| Crystal | Space group | System | Theory | Remark | Result |
|---|---|---|---|---|---|
| Rh3Al | I4/mmm | (100) surface, 3.8 Å film | hybrid DFT (HSE06) | - | work function φ 4.9 eV |
| BaLa$_{2}$ZnS$_{5}$ | I4/mcm | strontium-on-lanthanum substitution (Sr$_\text{La}$), site fraction 1/8 | AM05 | doubtful: it includes the strain energy of another functional's geometry | substitution energy 2.0 eV |
| Y$_{3}$CuAl$_{3}$Ge$_{2}$ | P$\bar{6}$2m | (10$\bar{1}$0)-oriented surface, film thickness 6.0 Å | DFT (LDA) | - | mean density of states in a window of roughly ±0.2 eV centred on E$_{F}$ 0.344 states/eV per atom |
| MgCoPd6 | P4/mmm | - | BEEF-vdW | - | mean density of states in a window of roughly ±0.4 eV centred on E$_{F}$ 1.059 states/eV per atom; near-E$_{F}$ spin polarization -35.23 %; largest on-site spin moment 2.008 μB |
| ScFeIrRh | F$\bar{4}$3m | (1 1 0)-oriented surface, film thickness 6.5 Å | BLYP | - | mean density of states in a window of roughly ±0.2 eV centred on E$_{F}$ 0.865 states/eV per atom; near-E$_{F}$ spin polarization -13.54 %; largest on-site spin moment 3.071 μB |
| CrNi$_{5}$ | P4/mmm | (1 1 0)-oriented surface, film thickness 5.2 Å | PBEsol+SOC | doubtful | surface energy per unit area 2.8 J/m2 |
| Ti5Sb | Cmmm | (010) surface, 6.5 Å film | PET-MAD-S 1.6 (machine-learned potential) | - | surface energy per unit area 2.3 J/m2 |
| CaLa2CSn | P4/mmm | neutral La interstitial, 30-atom cell | r2SCAN+SOC | - | mean density of states in a window of roughly ±0.4 eV centred on E$_{F}$ 0.408 states/eV per atom |
| La$_{4}$Zn$_{4}$AlIn$_{3}$ | Pm | - | WC | - | calculated energy band gap 0.0 eV |
| YCoAl$_{2}$ | Cmcm | (0 0 1)-oriented surface, film thickness 3.5 Å | hybrid DFT (HSE06) | - | calculated energy band gap 0.0 eV |
| Ag$_{6}$SiSO$_{8}$ | I4$_{1}$/amd | cadmium-on-silver substitution (Cd$_\text{Ag}$) (4-fold site), site fraction 1/12 | DFT (r2SCAN) | - | lattice constant a 6.894 Å; c lattice constant 18.35 Å; average nearest-neighbor distance at the 4-coordinate dopant site 2.389 Å; ΔV$_{atom}$/V$_{atom}$ 0.483 % |
| Ca$_{6}$Sc$_{2}$Cu$_{3}$Au$_{5}$ | I4mm | - | SevenNet-0 (machine-learned potential) | - | formation energy per atom -0.6 eV/atom |